monoclinic Mg<sub>6</sub>Zn<sub>2</sub>Te<sub>7</sub>I (space group Cm), pair in the far arrangement | GGA-PBEsol | shortest distance between the two I atoms 6.209 Å